WC gives hexagonal dititanium carbide [No. 189] a DOS near EF (about ±0.4 eV) of 0.718 states/eV per atom.
vdW-DF-C09 gives O substituting for N (site 3 of 3) in Ti4Nb2CN5 [C2/m] (1 in 15) a DOS near EF (about ±0.4 eV) of 0.406 states/eV per atom.
HSE12 gives Co3AgPd2Sb6 [R-3] (remark: doubtful: the run may have ended in a false, metastable or unconverged electronic or spin state) a DOS near EF (about ±0.4 eV) of 0.328 states/eV per atom and an excess enthalpy over a mechanical mixture of P-3m1 CoPdSb2 and P-3m1 CoAgSb2 of 1.553 meV atom⁻¹.
DFT-PBEsol gives a Zn-on-Cu substitution in tetragonal ScPd2Cu [No. 123] (1 in every 8 substituted) a DOS near EF (about ±0.4 eV) of 0.458 states/eV per atom.
DFT-r2SCAN predicts that rhombohedral Ba8Ir4CuAu3 [No. 160] has a DOS near EF (about ±0.4 eV) of 0.671 states/eV per atom and an excess enthalpy over a mechanical mixture of R3m Ba2IrCu and R3m Ba2IrAu of -1.071 meV atom⁻¹.
vdW-DF-cx gives a vanadium-on-Nb substitution (site 2 of 2) in orthorhombic NbIr [No. 51] (1 in every 12 substituted) a DOS near EF (about ±0.4 eV) of 0.878 states/eV per atom.
DFT-HSE06 predicts that a neutral Te-on-Sb antisite in La6Sb2AsTe3 [P-1] (36-atom cell) has a DOS near EF (about ±0.4 eV) of 0.366 states/eV per atom.
DFT-r2SCAN gives a neutral vacant W site (site 1 of 2) in orthorhombic TiNbW2N4 [No. 25] (32-atom host supercell) a DOS near EF (about ±0.4 eV) of 0.292 states/eV per atom.
DFT-r2SCAN gives orthorhombic Zr7NbNi [No. 42] a DOS near EF (about ±0.4 eV) of 1.347 states/eV per atom.
r²SCAN+SOC gives rhombohedral V2HfTa2C5 [No. 160] a DOS near EF (about ±0.4 eV) of 0.355 states/eV per atom.
DFT-PBEsol predicts that a Lu-on-Y substitution (14-fold site) in hexagonal Y6PdIn2 [No. 189] (1 in every 18 substituted) has a DOS near EF (about ±0.4 eV) of 1.350 states/eV per atom.
DFT-PBEsol predicts that a Fe-on-Co substitution (next to 10 Co and 2 Pd) in tetragonal Co8Pd [No. 139] (1 in every 24 substituted) has a DOS near EF (about ±0.4 eV) of 1.078 states/eV per atom, a spin polarization around the Fermi energy of -60.49 %, a total magnetic moment per cell of 41.43 Bohr magnetons and a largest atomic spin magnetic moment of 2.638 Bohr magnetons.